Calculated properties

gaseous CH2I, name: iodomethyl radical | PBE0-D3(BJ)//ωB97X-D3(BJ) (remark: not checked against measurements) | ionization energy without geometry relaxation 8.50 eV | EA_v 0.35 eV | EA_ad 0.97 eV | vertical detachment energy (VDE) of the anion 1.79 eV
gaseous NI2, name: nitrogen diiodide | B2GP-PLYP-D3(BJ)//ωB97X-D3(BJ) (remark: not checked against measurements) | ionization energy without geometry relaxation 8.66 eV | EA_v 2.08 eV | EA (adiabatic, anion made up of loosely associated fragments) 2.35 eV | VDE (anion optimizes to a loose complex of fragments) 3.61 eV
gaseous TMCTS, name: 2,4,6,8-tetramethylcyclotetrasiloxane | PBE0-D3(BJ)//ωB97X-D3(BJ) | ionization energy without geometry relaxation 9.56 eV | IE_ad 9.20 eV
gaseous MoO2F2, name: difluorodioxomolybdenum | B2GP-PLYP-D3(BJ)//ωB97X-D3(BJ) (remark: not checked against measurements; spin-contaminated) | ionization energy without geometry relaxation 13.01 eV | IE_ad 12.55 eV
gaseous BF(OH), name: fluoro(hydroxo)boron | B2GP-PLYP-D3(BJ)//ωB97X-D3(BJ) (remark: not checked against measurements) | ionization energy without geometry relaxation 9.35 eV | IE_ad 7.60 eV | EA_v 0.39 eV | EA_ad 0.67 eV | vertical detachment energy (VDE) of the anion 1.03 eV
gaseous AlMe2(OH2), name: aquadimethylaluminium | CCSD(T)//ωB97X-D3(BJ) (remark: not checked against measurements) | ionization energy without geometry relaxation 6.09 eV | IE_ad 4.97 eV | EA (adiabatic, anion made up of loosely associated fragments) 0.86 eV | VDE (anion optimizes to a loose complex of fragments) 1.62 eV
gaseous RhCp(CO)(py), name: carbonyl(cyclopentadienyl)(pyridine)rhodium | ωB97M-V//ωB97X-D3(BJ) (remark: not checked against measurements) | ionization energy without geometry relaxation 6.19 eV | IE_ad 5.93 eV | EA_v 0.06 eV | EA_ad 0.39 eV | vertical detachment energy (VDE) of the anion 0.50 eV
gaseous Re(OH)4, name: tetrahydroxorhenium | ωB97M-V//ωB97X-D3(BJ) (remark: not checked against measurements; spin-contaminated) | ionization energy without geometry relaxation 8.65 eV
gaseous GaI, name: gallium monoiodide | ωB97M-V//ωB97X-D3(BJ) | ionization energy without geometry relaxation 9.01 eV
gaseous Sc(SiMe3)Cl2, name: dichloro(trimethylsilyl)scandium | ωB97M-V//ωB97X-D3(BJ) (remark: not checked against measurements) | ionization energy without geometry relaxation 8.25 eV | adiabatic ionisation potential (AIP) for forming the rearranged cation 7.28 eV | EA_v 1.38 eV | EA_ad 1.75 eV | vertical detachment energy (VDE) of the anion 2.01 eV
gaseous CaCl2, name: calcium dichloride | CCSD(T)//ωB97X-D3(BJ) (remark: not checked against measurements) | ionization energy without geometry relaxation 10.99 eV | IE_ad 9.85 eV | EA_v 0.82 eV | EA_ad 1.06 eV | vertical detachment energy (VDE) of the anion 1.33 eV
gaseous Hf(NMe2)2(OEt), name: bis(dimethylamido)(ethoxo)hafnium | B2GP-PLYP-D3(BJ)//ωB97X-D3(BJ) (remark: not checked against measurements) | ionization energy without geometry relaxation 5.59 eV | IE_ad 5.34 eV | EA_v 0.19 eV | EA_ad 0.24 eV | vertical detachment energy (VDE) of the anion 0.40 eV